According to HSE, Hf incorporated on the In sublattice adjacent to an In monovacancy in bixbyite In2O3 (charge -1, spin 1/2, on the In site with 6 O at a mean 2.18 Å and the In site with 6 O at a mean 2.19 Å, about C1 symmetry, nucleus: In with 6 O at 2.14 to 2.20 Å, 4.5 Å from the atom with the most spin) (remark: this charge is never the stable one; the isotropic part lacks core polarization) has a ¹¹⁵In HFC tensor principal value closest to zero of -19.4 MHz, an A(¹¹⁵In) principal value (second largest in magnitude) of -22.6 MHz and a principal ¹¹⁵In hyperfine coupling constant of largest magnitude of -22.9 MHz.